DFT results

DFT (r2SCAN) predicts that Ti4N (space group Cmmm) has a density of 4.68 g/cm³, an energy above competing phases of 32 meV/atom, a cohesive energy of 5.55 eV/atom and a states at Fermi level of 0.51 per eV per atom.
r2SCAN+rVV10 predicts that rhombohedral Ni3C(01-12) deposited on cubic PdCu3(111) has a work of separation of 3.84 J/m², a shortest distance across of 2.37 Å and a contact potential of -0.0321 eV.
r2SCAN+rVV10 with HSE06 band edges gives C2/c LuNbO4(010) on P21/c TaON(100) a valence offset (film less substrate) of -1.65 eV and a conduction offset (film less substrate) of 0.471 eV.
r2SCAN+rVV10 gives cubic TiW(111) [bcc (111)] deposited on rhombohedral RbHoS2(0001), coincidence cell 2 (remark: this method failed a lab check: work of separation) a work of separation of 0.300 J/m².